DFT results

## SnAg2Y2 in P4/mbm
r2SCAN meta-GGA results
ratio of absorption cross-section to particle volume for a small sphere suspended in water at wavelengths of 400 to 700 nm: 17 μm²/μm³
ratio of absorption cross-section to particle volume for a small sphere suspended in water at wavelengths of 700 to 1350 nm: 5.0 μm²/μm³

## RhTi6N4 in Cmcm
r2SCAN meta-GGA results
ratio of absorption cross-section to particle volume for a small sphere suspended in water at wavelengths of 400 to 700 nm: 19 μm²/μm³
ratio of absorption cross-section to particle volume for a small sphere suspended in water at wavelengths of 700 to 1350 nm: 4.5 μm²/μm³

## Cs4AgSb2Cl12 in R-3m
r2SCAN+rVV10 results
ratio of absorption cross-section to particle volume for a small sphere suspended in water at wavelengths of 400 to 700 nm: 1.1 μm²/μm³
ratio of absorption cross-section to particle volume for a small sphere suspended in water at wavelengths of 700 to 1350 nm: 3.0 μm²/μm³

## Ru2Y2CP2 in C2/m
r2SCAN meta-GGA results
ratio of absorption cross-section to particle volume for a small sphere suspended in water at wavelengths of 400 to 700 nm: 15 μm²/μm³
ratio of absorption cross-section to particle volume for a small sphere suspended in water at wavelengths of 700 to 1350 nm: 5.4 μm²/μm³

## Zn2Ir3Ti in Cmmm
r2SCAN meta-GGA results
ratio of absorption cross-section to particle volume for a small sphere suspended in water at wavelengths of 400 to 700 nm: 8.8 μm²/μm³
ratio of absorption cross-section to particle volume for a small sphere suspended in water at wavelengths of 700 to 1350 nm: 4.9 μm²/μm³

## Pd6ZrMg5 in Immm
r2SCAN meta-GGA results
ratio of absorption cross-section to particle volume for a small sphere suspended in water at wavelengths of 400 to 700 nm: 23 μm²/μm³
ratio of absorption cross-section to particle volume for a small sphere suspended in water at wavelengths of 700 to 1350 nm: 4.2 μm²/μm³

## LaPd5Al2 in Immm
r2SCAN meta-GGA results
ratio of absorption cross-section to particle volume for a small sphere suspended in water at wavelengths of 400 to 700 nm: 16 μm²/μm³
ratio of absorption cross-section to particle volume for a small sphere suspended in water at wavelengths of 700 to 1350 nm: 5.3 μm²/μm³

## CuPd2La3 in P4/mmm
r2SCAN meta-GGA results
ratio of absorption cross-section to particle volume for a small sphere suspended in water at wavelengths of 400 to 700 nm: 19 μm²/μm³
ratio of absorption cross-section to particle volume for a small sphere suspended in water at wavelengths of 700 to 1350 nm: 10 μm²/μm³

## Al12Nb in Im-3
r2SCAN meta-GGA results
ratio of absorption cross-section to particle volume for a small sphere suspended in water at wavelengths of 400 to 700 nm: 7.4 μm²/μm³
ratio of absorption cross-section to particle volume for a small sphere suspended in water at wavelengths of 700 to 1350 nm: 2.3 μm²/μm³

## AgPtSc in Cmcm
r2SCAN meta-GGA results
ratio of absorption cross-section to particle volume for a small sphere suspended in water at wavelengths of 400 to 700 nm: 20 μm²/μm³
ratio of absorption cross-section to particle volume for a small sphere suspended in water at wavelengths of 700 to 1350 nm: 6.2 μm²/μm³

## Ta2OsB2 in P4/mnc
r2SCAN meta-GGA results
ratio of absorption cross-section to particle volume for a small sphere suspended in water at wavelengths of 400 to 700 nm: 11 μm²/μm³
ratio of absorption cross-section to particle volume for a small sphere suspended in water at wavelengths of 700 to 1350 nm: 4.8 μm²/μm³

## Al14Ru in P42/mnm
r2SCAN meta-GGA results
ratio of absorption cross-section to particle volume for a small sphere suspended in water at wavelengths of 400 to 700 nm: 5.5 μm²/μm³
ratio of absorption cross-section to particle volume for a small sphere suspended in water at wavelengths of 700 to 1350 nm: 1.5 μm²/μm³